First-principles data

Formula; Case; Method; Remark; Smallest cross-interface Al-N distance [angstrom]; Smallest cross-interface Al-Ta distance [angstrom]; Smallest cross-interface Cu-Ta distance [angstrom]
coincidence interface of Al-terminated θ-CuAl2(001) with Ta-terminated WC-type TaN(0001); commensurate 3:15 interface supercell, rotated 15°, TaN strained 0.1%/-3.7%; r2SCAN; "an idealized interface; the partner is strained, as a thick film wouldn't be; a lower structure may exist"; 3.65; 2.73; 4.00